Computed values

Ge dangling bond (backed by two Ge and one Si) with B in place of the Ge near the interface of SiO2 on relaxed Si0.25Ge0.75(001), in the Si0.25Ge0.75, 0.5 Å away from interface 2
functional: r²SCAN
remark: one site in one model; the same calculation in HSE06 missed its lab check
(0/-1) charge transition level above the VBM of Si0.25Ge0.75: 0.18 eV